Calculated properties

## W-doped MgZnO2 (Pmc2₁), 12.5% W_Mg, 2.6×10²¹ cm⁻³, ordered-alloy model without spin-orbit coupling, periodic arrangement of neutral dopant atoms, undoped bulk r2SCAN cell dimensions
LAK on r2SCAN geometries results
remark: not checked against measurements; the host is distorted throughout the cell
mean energy of the minority-spin W d level in the conduction band (above the valence band edge): 5.34 eV
bottom of the minority-spin W d level in the conduction band (above the valence band edge): 4.05 eV
top of the minority-spin W d level in the conduction band (above the valence band edge): 7.73 eV
filling of the minority-spin W d level in the conduction band: 0.0 %
share on W of the minority-spin W d level in the conduction band: 53 %